1. T-phase (P42/nmc) ZrO2 (001) film with 4 layers of metal ions and vacuum on both sides, indexed on a 3.6 × 3.6 × 5.2 Å cell, with 2 H2O taken up on each face per 26 Å² cell: LDA on r²SCAN+rVV10 geometries (remark: the same calculation in r2SCAN+rVV10 missed its lab check; it may have no barrier to the lower form; only metastable) surface energy σ (mean of both faces, relative to the crystal and free H2O at 0 K) -0.38 J/m², integral adsorption energy per H2O, starting from the uncovered film (negative for exothermic uptake) -1.632 eV
2. gaseous C2F3Cl, name: chlorotrifluoroethylene: G0W0@ωB97X-D3(BJ)//ωB97X-D3(BJ) negative of the energy of occupied level 1 relative to vacuum, counted from the highest, degenerate levels grouped 10.2 eV, negative of the energy of occupied level 2 relative to vacuum, counted from the highest, degenerate levels grouped 13.0 eV, negative of the energy of occupied level 3 relative to vacuum, counted from the highest, degenerate levels grouped 13.7 eV, negative of the energy of occupied level 4 relative to vacuum, counted from the highest, degenerate levels grouped 15.2 eV, negative of the energy of occupied level 5 relative to vacuum, counted from the highest, degenerate levels grouped 16.3 eV, negative of the energy of occupied level 6 relative to vacuum, counted from the highest, degenerate levels grouped 16.9 eV
3. InP, N_{i} defect, in the lowest form on its migration path: DFT (PBEsol) (remark: a rival form or path lies close; the same calculation in r2SCAN missed its lab check) relaxation volume of the defect with charge +1, electron chemical potential at the VBM 14.9 Å³, relaxation volume (charge state +1, electron reservoir at the CBM) 27.8 Å³
4. reaction NiCp(NO)* → Ni(Cp)* + NO* on Al/Ni-terminated NiAl(110) precovered with 12.8 Al per nm², 0.94 nm² cell: harmonic transition-state theory on optB88-vdW//rev-vdW-DF2 (remark: the same calculation in rev-vdW-DF2 missed its lab check on clean surfaces' barriers; the surface itself rearranges; may be too fast, as any rise to the separated fragments isn't counted) log10 k_fwd (s⁻¹) at 200 °C 4.5, log10 k_fwd (s⁻¹) at 300 °C 5.9, log10 k_fwd (s⁻¹) at 400 °C 6.8, log10 of the reaction probability per gas-surface collision at 300 °C 0.0
5. gaseous AlCl(OMe), name: chloro(methoxo)aluminium: binary-encounter-Bethe (BEB) theory on G0W0 levels//ωB97X-D3(BJ) (remark: not checked against measurements) total electron impact ionisation cross-section at 70 eV 11.2 Å², total electron impact ionisation cross-section at 100 eV 10.8 Å², total electron impact ionisation cross-section at 200 eV 8.43 Å², total electron impact ionisation cross-section at 500 eV 4.88 Å², total electron impact ionisation cross-section at 1000 eV 2.94 Å²
6. one H trapped in an O vacancy in amorphous SnO2, charge -1, with H bonded to Sn at 1.72 Å, and 2.37 Å from the nearest O: r2SCAN meta-GGA (remark: a learned potential made the glass; this method's wavenumbers just missed their lab check) highest hydrogen mode frequency, harmonic 1889 cm⁻¹, net Bader charge of H -0.31 e
7. zircon-type HfSiO4, nearest-neighbor Ti_{Hf}–La_{Hf} pair, charge +1, spin 1, about C1 symmetry, nucleus: La with 8 O at 2.31 to 2.46 Å, part of the defect, 4.83 Å from the atom with the most spin: DD-PBE0 on HSE06 geometries net spin within the atom's Voronoi cell 0.007 electrons
8. oxygen vacancy in a stack of (001)-oriented monoclinic HfO2 between two Ti3AlC(001) electrodes, 4.1 Å from the electrode's outer plane at interface 1, in the monoclinic HfO2, at a site bonded to 4 Hf, 7.5×10¹³ per cm²: HSE06 hybrid DFT (remark: one site in one model; includes a false magnetism of the electrode; only its sign was checked against measurements) shift in electron barrier height (positive if the EWF increases) 0.01 eV
9. Cu in Fm-3m, cubic, ordered alloy with Bi substituting for 1 of 16 Cu atoms, neutral Cu15Bi cell of symmetry Im-3m, in tension along [110], other stresses relaxed: DFT (PBEsol) (remark: not checked against measurements; earlier instabilities weren't tested) ideal tensile strength (first maximum of the true stress) 3.64 GPa, engineering strain corresponding to the ideal tensile strength 6.8 %, change in ideal tensile strength relative to the pure host -35.9 %
10. In2O3 in the amorphous state, O atom (bonded to 3 In; 3.58 Å from the defect) at interstitial H (charge -1; as a hydroxyl; nearest metals In at 2.6 Å, In at 2.7 Å, In at 2.7 Å, In at 2.8 Å and In at 2.9 Å): r2SCAN meta-GGA (remark: such values missed their lab check; a learned potential made the glass; it may ionize in a larger cell; metals trap two of the electrons, and in HSE06 such forms are almost never as stable as charge +1; includes a lasting rearrangement of the glass) ¹⁷O QCC (C_Q) 5.37 MHz, ηQ 0.23
11. α-cristobalite SiO2(101) surface with 4.9 single silanol groups/nm², reaction O-H* + BCl3 + NMe3 → O-BCl2* + NMe3·HCl (first ligand exchange), 1.63 nm² cell: HSE06-D3(BJ)//r²SCAN+rVV10 with a CCSD(T) cluster correction (remark: not checked against measurements; other bonds change too) energy of reaction ΔEr (reactants and products both separated) -1.33 eV, E(adsorbed products before desorption) − E(separated reactants) -2.67 eV, desorption energy E_des of the gaseous product 1.34 eV
12. polar Pca2₁ phase of ZrO2 with 6.25 cat.% Nd and compensating vacancies on 1.56% of O sites, (111) film at +2% biaxial strain, one quasi-random Zr30Nd2O63 cell, single domain, axis 1 the long one and 3 along the polarization as counted from fluorite: DFT-LDA (remark: not checked against measurements) piezoelectric charge constant d33,f of a clamped film, perpendicular to the film plane 0.29 pm/V
13. Al(111) (clean surface), surface Al atom (bonded to 6 Al, and to Cl of the adsorbate; 0.3 Å above the adsorbate-free surface's top heavy atom) beside the adsorbed product of the step BCl3 → BCl2* + Cl*, coverage 0.91 per nm²: RPBE ΔSCF on r²SCAN+rVV10 geometries (remark: its lab check passed, but had no case like this; the product may have lower forms) Al 2p3/2 BE (vs. EF, one-point calibration to experiment) 73.04 eV, Al 2p3/2 core-level shift with respect to the substrate line 0.40 eV
14. a-GaZnO (Ga:Zn = 1:2), O atom (bonded to 2 Ga and 1 Zn; to 1 Ga and 3 Zn without the defect; 3.47 Å from the defect) at an O vacancy holding one H (charge +1; as H on metal; the missing O was bonded to 1 Ga and 3 Zn; nearest metals Zn at 1.7 Å, Zn at 2.3 Å, Zn at 2.5 Å, Zn at 2.6 Å and Ga at 3.3 Å): r2SCAN meta-GGA (remark: not checked against measurements; a learned potential made the glass; includes a lasting rearrangement of the glass; without the cell's charged background, about 0.2 eV higher per unit of positive charge; with the core hole its sign may differ) initial-state ΔBE(O 1s) vs. the O mean in the defect-free film -0.58 eV, initial-state O 1s core-level binding energy shift relative to the same atom in the defect-free structure -0.62 eV
15. stibnite Sb2S3 in Pnma, interstitial Cu: DD-RSH-CAM (remark: a lower state may be missing; less sure for a partly filled d or f shell; a charge may not be stable; this method missed its lab check) ε(2+/+) − Ev 0.26 eV, Ec − ε(2+/+) 1.56 eV, ε(-/3-) − Ev 1.60 eV, Ec − ε(-/3-) 0.22 eV
16. fluorosilicate glass (SiOF) with 7 atomic percent fluorine (model composition Si36F8O68), reaction Si-F + H2S → Si-SH + HF of one molecule with one Si-F bond, mean over 3 typical bonds: rev-vdW-DF2 on r²SCAN+rVV10 geometries (remark: the same calculation in r2SCAN+rVV10 missed its lab check on reaction energies; the glass is a bond-switching model) ΔE_rxn (vs. free molecule + empty glass, by-product removed to the gas phase, negative = favourable) 0.92 eV
17. the reaction CoCp(CO)2* → Co(cyclo[CCHCHCHCH])(CO)2* + H* on Co/Si-terminated CoSi(100) precovered with 2.6 N(CH3)2 per nm², 1.56 nm² cell: r²SCAN+rVV10//rev-vdW-DF2 (remark: the same calculation in rev-vdW-DF2 missed its lab check on clean surfaces' barriers; the energy of spin polarization is rev-vdW-DF2's; an adsorbed state may be short-lived; the slab's lower magnetic state isn't used) ETS − EIS, with the adsorbed reactant as initial state 0.09 eV
18. W2C in P-31m, trigonal, beryllium diffusion via vacancies, on W's site, paired with a vacancy of W: r2SCAN meta-GGA (remark: not checked against measurements; activation energies built on it missed their lab check) migration barrier within the (001) plane 2.54 eV, upper bound on the barrier to 3D long-range migration, Em 2.59 eV, energy of the highest solute–vacancy exchange transition state above the lowest-energy solute–vacancy pair 2.34 eV
19. Ni3Si in Pm-3m, cubic, S_{i} defect, under 1 bar of S2, if no compound forms: r2SCAN meta-GGA (remark: not checked against measurements; the small cell strains the interstitial, raising its energy) log₁₀ ceq (dissolved S atoms per host atom, T = 100 °C) -53.8, log₁₀ ceq (dissolved S atoms per host atom, T = 400 °C) -31.8, log₁₀ ceq (dissolved S atoms per host atom, T = 800 °C) -21.6
20. one Au adatom at the triangular-microfaceted B step of the Pt(111) surface: transition-state theory on PBEsol (remark: the same calculation in r2SCAN+rVV10 missed its lab check on barriers) step-down hop rate per path at 25 °C 4.4e+06 s⁻¹, step-down hop rate per path at 100 °C 5.7e+07 s⁻¹, step-down hop rate per path at 250 °C 1.1e+09 s⁻¹, step-down hop rate per path at 400 °C 5.4e+09 s⁻¹
21. Os/Rh(100) (single adatom): r²SCAN+rVV10 (remark: this method missed its lab check on barriers; the program warned about an electronic state) Ed (hopping, easiest direction) 1.379 eV, exchange diffusion barrier with a surface atom 0.730 eV
22. InGaZnO4 in P2/m, monoclinic, W_{In} defect, Ga and Zn ordered in rows, charge +2, spin 1/2, on the In site with 6 O at a mean 2.19 Å, about Ci symmetry, nucleus: In with 6 O at 2.13 to 2.30 Å, 3.34 Å from the atom with the most spin, mean of 2 alike: PBEsol on HSE06 geometries (remark: sensitive to the k-mesh; the isotropic part lacks core polarization) A_iso(¹¹⁵In) 156 MHz, ¹¹⁵In anisotropic HF coupling A_aniso (A∥ = A_iso + 2A_aniso) 1.15 MHz
23. bare CoSi2(111), ending in a Si-Co-Si trilayer, surface Si atom (bonded to 3 Co and Si, and to I and Ti of the adsorbate; level with the adsorbate-free surface's top heavy atom) beside intact adsorbed TiI4, coverage 0.91 per nm²: r²SCAN ΔSCF on r²SCAN+rVV10 geometries (remark: its lab check passed, but had no case like this; partly dissociated, with a bond stretched by over 18%; at best metastable, as a reacted form is lower) Si 2p3/2 BE (vs. EF, one-point calibration to experiment) 99.20 eV, Si 2p3/2 core-level shift with respect to the substrate line -0.19 eV, initial-state contribution to the Si 2p3/2 core-level shift relative to the substrate peak 0.01 eV, final-state component of the Si 2p3/2 CLS (referenced to the substrate line) -0.20 eV
24. substrate-free TiO2 film (tetragonal rutile, P42/mnm) with (100) orientation and 6 layers of cations, 2×2 cell, with 1 × (3 O replaced by 2 N) on each face per 54 Å² cell: r²SCAN on r²SCAN+rVV10 geometries (remark: not checked against measurements; these methods wrongly put other TiO2 phases below rutile) excess energy over bulk rutile (P42/mnm) and free NH3 and H2O at 0 K 662.7 meV per cation